First-principles data

Experiment gives Sn3N4 (γ, spinel, Fd-3m) a bulk modulus of 149 GPa (equation of state).
Q: What does PBE give for Sn3N4 in I-43d, cubic?
A: The bulk modulus B is 82 GPa.

Q: What does r²SCAN give for zinc-blende MnSe (remark: not the ground state)?
A: The magnetization M is 2.50 μ_B/atom.

Q: What does HSE06 give for Ti2SnHfO8 in P2, monoclinic?
A: The computed electronic band gap is 4.71 eV.

Task: estimate the r2SCAN+rVV10 result for Ca5Cl2Br8 in P4/n.
Answer: formation energy from the elements -2.55 eV per atom

Q: What does PBE give for HfMoS5 in I4mm (at 1 GPa)?
A: The dilatation ΔV/V is -1.937 %.

Task: estimate the PBE result for PtCuAl2 in P3m1.
Answer: N(E) within ~0.2 eV of EF 0.387 states/eV per atom and average vF 6.996 10⁵ m/s

Q: What does PBEsol give for TiScO3 in Pm-3m, cubic (at 4 GPa)?
A: The volume per atom is 10.8 Å3/atom.

Q: What does PBEsol give for a sheet of TiPt2S2Se4 (-2% uniaxial strain along a shortest lattice vector) (remark: doubtful)?
A: The valence band maximum below the vacuum level is 5.32 eV.

Q: What does r²SCAN give for Cr3Si-type AlNb3 (remark: doubtful: the average over energy may be far from the value at the Fermi level itself, and can even change the other way)?
A: The N(E) within ~0.2 eV of EF is 1.481 states/eV per atom.

Q: What does PBEsol give for Mn2MgSe3 in Cmcm, orthorhombic (+3% biaxial strain in the (001) plane)?
A: The magnetization M is 0.00 μ_B/atom.

Q: What does LDA give for ordered Cd0.5Zn0.5S0.2Te0.8 in Cm, monoclinic (+2% biaxial strain in the (100) plane, other dimensions held) (remark: doubtful: the gap is so narrow that the bands may be inverted)?
A: The hole effective mass (harmonic mean over directions) is 0.139 mₑ.

Q: What does EAM (force field) give for Ni2Pd2Pt3 in R3m, rhombohedral?
A: The bulk modulus B is 211 GPa.

Task: estimate the HSE06@PBE result for HgCd2S2Se in Imm2, orthorhombic.
Answer: computed lowest direct band-gap energy E_dir 1.133 eV

Task: estimate the PBE result for Pt2NiCd in C2/m (+0.5% biaxial strain in the (010) plane).
Answer: volume per atom 15.4 Å3/atom

Q: What does rev-vdW-DF2 give for HgBr2 in P4_2/nmc, tetragonal (-2% biaxial strain in the (001) plane) (remark: without LO-TO splitting)?
A: The highest Γ-point phonon frequency is 167 1/cm.

Task: estimate the PBEsol result for NiCoRuSi6 in I4mm, tetragonal.
Answer: volume per atom 13.4 Å3/atom

Q: What does PBE give for NbZrN2 in Amm2, orthorhombic?
A: The N(E) within ~0.4 eV of EF is 0.380 states/eV per atom.

Q: What does HSE06@PBE give for ordered Si0.25Ge0.75O2 in Immm, orthorhombic (-3% biaxial strain in the (001) plane)?
A: The computed lowest direct band-gap energy E_dir is 5.045 eV.

Q: What does MACE-MPA-0 (machine-learned potential) give for Cu2NiSn in F-43m?
A: The frequency of the lowest Γ-point optical mode (negative values denote imaginary frequencies) is 127.6 1/cm.

Q: What does PBE give for GeSi5C5Sn in R3?
A: The frequency of the lowest Γ-point optical mode (negative values denote imaginary frequencies) is 139.7 1/cm, the mean clamped-ion dielectric constant is 9.393, the long-wavelength index of refraction (isotropic average) is 3.065 and the signed birefringence (nε − nω) is 0.041.

Q: What does WC give for a freestanding sheet of WTe2 (+4% uniaxial strain in its plane, at right angles to a shortest lattice vector)?
A: The workfunction is 4.40 eV.

Q: What does rev-vdW-DF2 give for ScB2P3 in Cmcm, orthorhombic (on the lattice of AlB2P3)?
A: The nearest-neighbor distance averaged over all atoms is 1.909 Å and the mean distance between the scandium site and the 3 closest atoms is 2.354 Å.

Q: What does PET-OMAD-S+D3(BJ) (machine-learned potential) give for PbZrN2 in P3m1 (at 3 GPa)?
A: The volume per atom is 17.6 Å3/atom.

Task: estimate the PET-MAD-S 1.6 (machine-learned potential) result for orthorhombic RuB2 (-2.4% uniaxial strain along [100], other dimensions held) (remark: without LO-TO splitting).
Answer: highest Γ-point phonon frequency 837 1/cm